compound & system & method & remark & E(+1/0) − E_V, with E_V of Si0.5Ge0.5 [eV] & E(0/-1) − E_V, with E_V of Si0.5Ge0.5 [eV] \\
\hline
O vacancy with added H near the interface of SiO2 on Si0.5Ge0.5(001) strained to Si & 0.3 Å from interface 1 on the Si0.5Ge0.5 side & HISS & one site in one model; the same calculation in HSE06 missed its lab check & 0.42 & 0.76 \\